* V_As centre in the near-interface region of Al₂O₃ on cation-terminated In₀.₅Ga₀.₅As(001), 4.9 Å into the In0.5Ga0.5As from interface 1, the upper cation-terminated (001) face of In0.5Ga0.5As against Al2O3, at a site bonded to 2 Ga + 2 In: TASK (remark: one site in one model; a metastable level in HSE06; includes a wider rearrangement of the stack; not converged with the cell's size; the same calculation in HSE06 missed its lab check) transition level above valence band of In0.5Ga0.5As (+1/0) 0.68 eV, transition level above valence band of In0.5Ga0.5As (0/-1) 0.45 eV